{"compound": "manganese(II) hexafluorotitanate (MnTiF6)", "space_group": "No. 2", "method": "HSE12s", "remark": "doubtful", "directional harmonic mean hole mass ⟨1/m_h*⟩⁻¹ [m0]": 1.659}
{"compound": "U2PN2", "space_group": "No. 139", "method": "DFT-PBEsol", "wavenumber of the lowest-lying optical phonon at the Brillouin zone centre (negative if imaginary) [cm^-1]": 93.61}